DFT results

| Crystal | Theory | Spin moment of Hf [μB] |
|---|---|---|
| cubic Laves phase Zn₂Hf | revTPSS | 0.32 |